alpha-LiGaO<sub>2</sub> in R-3m, #166, (11-20)-oriented surface, t<sub>film</sub> = 7.2 Å; DFT (LDA); surface energy 1.91 J/m²
HfZr<sub>2</sub>CN<sub>2</sub> in I4mm, #107, (110)-oriented surface, t<sub>film</sub> = 9.2 Å; SevenNet-0 (machine-learned potential); surface energy 1.22 J/m²
cadmium zinc telluride CdZnTe<sub>2</sub> in P3m1, #156, (11-20)-oriented surface, t<sub>film</sub> = 6.8 Å; DFT-PBE; surface energy 0.18 J/m²
Rh, (110)-oriented surface, t<sub>film</sub> = 5.3 Å; PET-OMAD-S (machine-learned potential); surface energy 2.74 J/m²